Relaxed structures from a DFT study of the aqueous equilibrium [Ru(C5H7O2)(H2O)4]²⁺ + C5H7O2⁻ ⇌ [Ru(C5H7O2)2(H2O)2]⁺ + 2 H2O; ligand, in any protonation state: acetylacetonate

They can include metastable forms and fragments. Learned potentials proposed many of the starting structures.

A dissolved species (10 C, 18 H, 6 O and 1 Ru atoms, charge +1, doublet), relaxed in B3LYP-D4 in a continuum of water:
35
pbc="F F F"
Ru -0.532 -0.902 0.617
C 0.678 0.047 -3.346
C -0.229 -0.12 -2.162
O 0.296 -0.761 -1.173
C -1.541 0.376 -2.195
C -2.533 0.186 -1.215
C -3.938 0.654 -1.463
O -2.343 -0.402 -0.089
H 0.188 0.583 -4.167
H 1.582 0.595 -3.035
H 1.005 -0.945 -3.698
H -1.845 0.888 -3.106
H -4.249 1.324 -0.645
H -4.616 -0.214 -1.448
H -4.036 1.174 -2.424
C 3.552 -1.268 1.857
C 2.25 -0.626 1.473
O 1.256 -1.432 1.357
C 2.171 0.769 1.299
C 1.005 1.516 1.077
C 1.055 3.016 1.049
O -0.174 1.017 0.912
H 4.37 -0.54 1.909
H 3.438 -1.758 2.838
H 3.8 -2.054 1.126
H 3.093 1.332 1.433
H 0.384 3.418 1.824
H 0.679 3.371 0.076
H 2.071 3.396 1.21
O -1.411 -1.11 2.534
O -0.958 -2.947 0.272
H -0.804 -1.416 3.23
H -1.83 -0.303 2.88
H -1.646 -3.326 0.846
H -0.188 -3.537 0.347

A dissolved species (10 C, 18 H, 6 O and 1 Ru atoms, charge +1, doublet), relaxed in B3LYP-D4 in a continuum of water:
35
pbc="F F F"
Ru -1.056 0.258 0.524
C -2.076 -3.254 -1.702
C -1.287 -2.318 -0.833
O -1.927 -1.282 -0.423
C 0.046 -2.62 -0.495
C 0.859 -1.917 0.407
C 2.218 -2.438 0.773
O 0.527 -0.823 1.005
H -1.476 -4.107 -2.04
H -2.949 -3.622 -1.14
H -2.46 -2.702 -2.575
H 0.461 -3.536 -0.913
H 2.975 -1.676 0.527
H 2.454 -3.373 0.251
H 2.264 -2.604 1.862
C 1.413 3.413 2.034
C 0.819 2.431 1.066
O -0.222 1.807 1.488
C 1.383 2.269 -0.214
C 0.865 1.496 -1.263
C 1.501 1.532 -2.622
O -0.175 0.736 -1.179
H 2.31 3.898 1.631
H 0.661 4.181 2.278
H 1.663 2.892 2.973
H 2.264 2.869 -0.439
H 2.38 2.187 -2.647
H 0.762 1.882 -3.361
H 1.793 0.51 -2.913
O -2.011 -0.306 2.328
O -2.724 1.463 0.021
H -3.319 1.071 -0.642
H -1.668 0.139 3.122
H -3.288 1.725 0.769
H -2.976 -0.182 2.343

A dissolved species with 12 outer waters (10 C, 42 H, 18 O and 1 Ru atoms, charge +1, doublet), relaxed in B3LYP-D4 in a continuum of water:
71
pbc="F F F"
Ru 0.338 -0.198 -0.207
C -0.759 -3.123 -3.164
C 0.044 -2.428 -2.104
O -0.563 -1.478 -1.486
C 1.351 -2.859 -1.816
C 2.156 -2.426 -0.753
C 3.467 -3.098 -0.474
O 1.843 -1.476 0.064
H -0.157 -3.847 -3.726
H -1.602 -3.65 -2.688
H -1.187 -2.376 -3.851
H 1.74 -3.676 -2.42
H 4.27 -2.344 -0.462
H 3.695 -3.87 -1.219
H 3.434 -3.555 0.528
C 2.842 2.542 1.964
C 2.262 1.781 0.808
O 1.244 1.05 1.096
C 2.818 1.914 -0.477
C 2.342 1.354 -1.671
C 3 1.682 -2.979
O 1.326 0.562 -1.763
H 3.715 3.137 1.671
H 2.069 3.208 2.381
H 3.125 1.834 2.758
H 3.683 2.57 -0.563
H 3.892 2.305 -2.844
H 2.28 2.214 -3.622
H 3.27 0.748 -3.496
O -0.738 -1.076 1.367
O -1.102 1.246 -0.456
H -1.657 1.217 -1.288
H -0.523 -0.628 2.236
H -1.707 1.456 0.316
H -1.732 -1.046 1.262
O 0.37 -3.51 2.21
H -0.336 -4.111 2.49
H -0.093 -2.741 1.809
O -1.714 2.159 3.943
H -2.313 1.938 4.672
H -1.044 1.437 3.931
O -0.281 0.476 -4.055
H 0.04 1.165 -4.656
H 0.349 0.487 -3.3
O 1.567 -2.027 4.182
H 1.677 -2.477 5.033
H 1.126 -2.674 3.575
O -2.819 1.8 1.469
H -3.364 2.571 1.17
H -2.467 1.999 2.373
O 0.175 0.223 3.482
H 0.703 -0.5 3.897
H 0.764 0.652 2.824
O -4.303 3.809 0.41
H -3.996 4.695 0.655
H -4.121 3.732 -0.562
O -3.341 -1.307 -1.624
H -2.375 -1.48 -1.617
H -3.53 -1.119 -0.679
O -3.846 3.491 -2.275
H -3.368 2.648 -2.464
H -3.281 4.188 -2.641
O -3.378 -0.784 1.108
H -3.955 -1.182 1.776
H -3.348 0.19 1.301
O 3.503 -1.079 2.361
H 2.918 -1.4 3.076
H 2.954 -1.165 1.556
O -2.555 1.104 -2.664
H -2.982 0.248 -2.413
H -1.81 0.877 -3.276
